{"compound": "Bi2Al4O9", "space_group": "Pbam", "method": "r²SCAN0+D4", "computed smallest direct gap [eV]": 5.077}